Computed values

Mo2N4NbTi (P-6m2)
functional: PBEsol
formation energy from the elements: -1.04 eV per atom

Hf2SnS5Se (Cm)
functional: r²SCAN+D3(BJ)
formation energy from the elements: -1.39 eV per atom

Al3GaHg2Se4Te4 (C2)
functional: PET-OMAD-S (machine-learned potential)
formation energy from the elements: -0.46 eV per atom

La4Mn2Ni3Pt3Si8 (C2)
functional: SevenNet-l3i5 (machine-learned potential)
formation energy from the elements: -0.88 eV per atom

NiS6Ta2 (C2/m)
functional: PBEsol
remark: doubtful: it includes the strain energy of another functional's geometry
formation energy from the elements: -0.96 eV per atom

BaHBr2 (Pm)
functional: PBEsol
formation energy from the elements: -1.77 eV per atom

Al3In2N8Sc3 (P3m1)
functional: optB88-vdW
remark: doubtful: it includes the strain energy of another functional's geometry
formation energy from the elements: -1.30 eV per atom

IrTiV2 (Ama2)
functional: MS0
remark: doubtful: it includes the strain energy of another functional's geometry
formation energy from the elements: -0.58 eV per atom

As3TaW (C2/m)
functional: r²SCAN+SOC
remark: doubtful: it includes the strain energy of another functional's geometry
formation energy from the elements: -0.25 eV per atom

Fe3In2Ni3Pt8 (Fmm2)
functional: LDA
remark: doubtful: it includes the strain energy of another functional's geometry
formation energy from the elements: -0.20 eV per atom

S3Sb4SeTe4 (P1)
functional: PET-OMAD-S+D3(BJ) (machine-learned potential)
formation energy from the elements: -0.18 eV per atom

Ba4Ge8In2PbPt4Sn (I4mm)
functional: r²SCAN
formation energy from the elements: -0.65 eV per atom

Pd3Pt4Ru (I4/mmm)
functional: MACE-MPA-0 (machine-learned potential)
formation energy from the elements: 0.00 eV per atom

FeMn3Ni9Pd2 (Imm2)
functional: PET-OMat-S (machine-learned potential)
formation energy from the elements: -0.04 eV per atom

Al2GaIn5N2P6 (Cm)
functional: SOGGA
remark: doubtful: it includes the strain energy of another functional's geometry
formation energy from the elements: -0.14 eV per atom

Co4Rh3 (R3m)
functional: r²SCAN
remark: doubtful
formation energy from the elements: 0.04 eV per atom

C2GaGeHf4 (P-6m2)
functional: MACE-MPA-0 (machine-learned potential)
formation energy from the elements: -0.82 eV per atom

CdCl6Rb2Sn (R-3)
functional: rVV10
formation energy from the elements: -1.64 eV per atom

Au5Ba (P6/mmm)
functional: SevenNet-l3i5 (machine-learned potential)
formation energy from the elements: -0.35 eV per atom

NiPd3PtZr (R3m)
functional: r²SCAN
formation energy from the elements: -0.46 eV per atom

YAlO3 (Pmc21)
functional: HSE06
formation energy from the elements: -3.41 eV per atom
measured: YAlO3 (perovskite, Pnma): formation enthalpy = -1813.4 kJ/mol, or -3.7589 eV/atom (298 K)

PdPtSSe3 (Cm)
functional: rev-vdW-DF2
formation energy from the elements: -0.31 eV per atom

LiCl (P42/mnm)
functional: HSE06
formation energy from the elements: -1.96 eV per atom
measured: LiCl (Fm-3m): formation enthalpy = -408 kJ/mol (298 K)

Fe12GeSi3 (Pm-3m)
functional: PBEsol
formation energy from the elements: -0.33 eV per atom